Simulation summary

At the ωB97X-D3(BJ) level, TS(IrCl(CO)3 + CH3OH → IrH(CH3O)Cl(CO)3, gas-phase oxidative addition) (singlet pathway) shows an O-H distance (breaking bond) of 1.38 Å, a MBO(O–H) for the breaking bond of 0.35, an interatomic distance R(Ir-O) of the incipient bond of 2.10 Å, a Mayer bond order of the forming Ir-O bond of 0.48, an interatomic distance R(Ir-H) of the incipient bond of 1.66 Å and a Mayer bond order of the forming Ir-H bond of 0.56.